First-principles data

Q: What does ωB97M-V/SMD//B3LYP-D4 give for aqueous-phase silicon–nitrogen bond hydrolysis assisted by NH$_3$ in silicon nitride modeled as the Si(NH$_2$)F$_2$-N(SiH$_3$)$_2$ cluster (3 further explicit waters, etchant at 1 mol/L, associative path) (remark: this method missed its lab check; ωB97M-V's Si-N barriers are far below those from measured etch rates)?
A: The gas-phase electronic component of the free-energy barrier at 25 °C is -46.1 kJ/mol, the implicit solvation term in ΔG‡ (25 °C) is 22.2 kJ/mol, the ZPE correction to the activation free energy at 25 °C is 6.2 kJ/mol, the thermal enthalpy contribution to the Gibbs free energy of activation at 25 °C is 1.2 kJ/mol and the −TΔS contribution to ΔG‡ at 25 °C is 50.9 kJ/mol.

Q: What does ωB97M-V/SMD//B3LYP-D4 give for the oxidation of the Ge-Ge bond in the Ge(GeH$_3$)$_3$-GeH$_3$ cluster (a model for germanium) by H$_2$O$_2$ in the presence of NH$_3$ in aqueous medium (3 further explicit waters, etchant at 1 mol/L, its parts already together, one-step oxidation) (remark: this method missed its lab check; probably too high, as this functional overestimates saddles with a long O-O bond; ωB97M-V's barriers for Ge and SiGe are far above those from measured etch rates)?
A: The gas-phase electronic component of the free-energy barrier at 25 °C is 106.8 kJ/mol, the implicit solvation term in ΔG‡ (25 °C) is -30.5 kJ/mol, the ZPE correction to the activation free energy at 25 °C is 4.8 kJ/mol, the thermal enthalpy contribution to the Gibbs free energy of activation at 25 °C is 0.4 kJ/mol and the −TΔS contribution to ΔG‡ at 25 °C is 58.6 kJ/mol.